When an O atom (bonded to 1 Ga and 2 Zn; to 1 Ga and 3 Zn without the defect; 3.21 Å from the defect) at interstitial H (charge -1; as H on metal; nearest metals Zn at 1.6 Å, Zn at 1.8 Å, Ga at 2.5 Å, Zn at 3.1 Å and Zn at 3.3 Å) in amorphous In-Ga-Zn oxide (In:Ga:Zn = 1:3:6) is calculated with LAK on r²SCAN geometries (remark: such values missed their lab check; a learned potential made the glass; usually not the lowest form at this charge), the quadrupole coupling C_Q of ¹⁷O is 3.03 MHz.
When an O atom (bonded to 2 Ga and 1 Zn; 3.77 Å from the defect) at an O vacancy (charge +2; the missing O was bonded to 1 Ga and 3 Zn; nearest metals Zn at 2.3 Å, Zn at 2.4 Å, Zn at 2.7 Å, Ga at 3.0 Å and Ga at 3.5 Å) in amorphous oxide of Ga and Zn in the atomic ratio 1:2 is calculated with LAK on r²SCAN geometries (remark: such values missed their lab check; a learned potential made the glass), the quadrupole coupling C_Q of ¹⁷O is 4.87 MHz.
We ran DFT (r2SCAN) on an O atom (bonded to 1 In, 1 Ga and 2 Zn at 1.95 to 2.09 Å) in amorphous mixed oxide of indium, gallium and zinc in the atomic proportions 1:1:2 (sample 8, generated by quenching, no defect introduced) (remark: such values missed their lab check; a learned potential made the glass) and found that its quadrupole coupling C_Q of ¹⁷O is 2.33 MHz and its field-gradient asymmetry η is 0.84.
When an O atom (bonded to 1 In and 2 Ga at 1.85 to 2.18 Å) in amorphous mixed oxide of indium, gallium and zinc in the atomic proportions 1:2:1 (sample 6, generated by quenching, no defect introduced) is calculated with HSE06 on r²SCAN geometries (remark: such values missed their lab check; a learned potential made the glass), the quadrupole coupling C_Q of ¹⁷O is 5.91 MHz.
When an O atom (neighbours Ga at 2.03 Å (which has 5 O), Ga at 2.04 Å (5 O), In at 2.18 Å (5 O), In at 2.37 Å (6 O); 2.42 Å from the defect) at interstitial H (charge -1; as H on metal; nearest metals Ga at 1.7 Å, In at 2.2 Å, In at 2.8 Å, Ga at 2.9 Å and Ga at 3.1 Å) in amorphous In-Ga oxide (In:Ga = 2:1) is calculated with DFT (r2SCAN) (remark: such values missed their lab check; a learned potential made the glass; the structure isn't a minimum in HSE06; usually not the lowest form at this charge), the quadrupole coupling C_Q of ¹⁷O is -2.49 MHz and the field-gradient asymmetry η is 0.56.
We ran DFT (r2SCAN) on an O atom (bonded to 3 In and 1 Zn at 2.09 to 2.28 Å) in amorphous oxide of In and Zn in the atomic ratio 2:1 (sample 7, generated by quenching, no defect introduced) (remark: such values missed their lab check; a learned potential made the glass) and found that its quadrupole coupling C_Q of ¹⁷O is 2.12 MHz and its field-gradient asymmetry η is 0.82.
When an O atom (bonded to 4 In; 2.47 Å from the defect) at interstitial H (charge -1; as H on metal; nearest metals Ga at 1.6 Å, In at 2.8 Å, In at 3.1 Å, In at 3.3 Å and Ga at 3.3 Å) in amorphous mixed oxide of indium, gallium and zinc in the atomic proportions 4:1:1 is calculated with HSE06 on r²SCAN geometries (remark: such values missed their lab check; a learned potential made the glass; usually not the lowest form at this charge), the quadrupole coupling C_Q of ¹⁷O is 3.29 MHz.
When an O atom (bonded to 2 Ga and 1 Zn; 2.96 Å from the defect) at interstitial H (charge -1; as a hydroxyl; nearest metals Ga at 2.4 Å, Ga at 2.4 Å, Ga at 2.7 Å, Zn at 2.8 Å and Ga at 3.1 Å) in amorphous oxide of Ga and Zn in the atomic ratio 2:1 is calculated with DFT (r2SCAN) (remark: such values missed their lab check; a learned potential made the glass; metals trap two of the electrons; includes a lasting rearrangement of the glass), the quadrupole coupling C_Q of ¹⁷O is 5.71 MHz and the field-gradient asymmetry η is 0.40.
When an O atom (bonded to 2 Ga and 1 Zn; 1.95 Å from the defect) at interstitial H (charge -1; as a hydroxyl; nearest metals Zn at 2.5 Å, Ga at 2.6 Å, Ga at 2.6 Å, Zn at 2.7 Å and Zn at 2.9 Å) in amorphous Ga-Zn oxide (Ga:Zn = 1:1) is calculated with DFT (r2SCAN) (remark: such values missed their lab check; a learned potential made the glass; metals trap two of the electrons; the sign means little, as η is near 1), the quadrupole coupling C_Q of ¹⁷O is 4.63 MHz and the field-gradient asymmetry η is 0.96.
We ran LAK on r²SCAN geometries on an O atom (bonded to 1 In, 1 Ga and 2 Zn; to 1 In, 1 Ga and 1 Zn without the defect; 2.73 Å from the defect) at interstitial H (charge -1; as H on metal; nearest metals Ga at 1.6 Å, Zn at 1.9 Å, Zn at 3.1 Å, In at 3.2 Å and In at 3.3 Å) in amorphous mixed oxide of indium, gallium and zinc in the atomic proportions 2:1:3 (remark: such values missed their lab check; a learned potential made the glass; usually not the lowest form at this charge; includes a lasting rearrangement of the glass) and found that its quadrupole coupling C_Q of ¹⁷O is -2.46 MHz.
When an O atom (bonded to 3 In and 1 Ga at 2.02 to 2.29 Å) in amorphous mixed oxide of indium, gallium and zinc in the atomic proportions 2:1:1 (sample 8, generated by quenching, no defect introduced) is calculated with HSE06 on r²SCAN geometries (remark: such values missed their lab check; a learned potential made the glass; the sign means little, as η is near 1), the quadrupole coupling C_Q of ¹⁷O is 2.15 MHz.
We ran DFT (r2SCAN) on an O atom (bonded to 2 Ga and 1 Zn; 2.67 Å from the defect) at an O vacancy holding one H (charge +1; as H on metal; the missing O was bonded to 3 Ga; nearest metals Ga at 1.6 Å, Ga at 1.9 Å, Ga at 2.3 Å, Ga at 3.2 Å and Ga at 3.6 Å) in amorphous oxide of Ga and Zn in the atomic ratio 5:1 (remark: such values missed their lab check; a learned potential made the glass; includes a lasting rearrangement of the glass) and found that its quadrupole coupling C_Q of ¹⁷O is 5.27 MHz and its field-gradient asymmetry η is 0.68.